Q: What does r²SCAN+rVV10 give for polar orthorhombic (Pca21) ZrO2 with Ge on 6.25% of the cation sites (stress-free, one quasi-random Zr30Ge2O64 cell, single domain, axis 1 the long one and 3 along the polarization as counted from fluorite)?
A: The clamped-ion piezoelectric constant e33 is 0.59 C/m², the internal-strain part of the piezoelectric constant e33 is -2.48 C/m² and the clamped-ion elastic constant C33 is 434 GPa.

Q: What does r²SCAN+rVV10 give for ferroelectric orthorhombic (Pca2_1) HfO2 with 3.12% uncompensated oxygen vacancies (per O site) (mechanically free, Hf32O62 cell, monodomain, long axis as 1, polarization as 3, sign of P taken from the fluorite reference)?
A: The clamped-ion piezoelectric constant e33 is 0.62 C/m², the internal-strain part of the piezoelectric constant e33 is -2.27 C/m² and the clamped-ion elastic constant C33 is 438 GPa.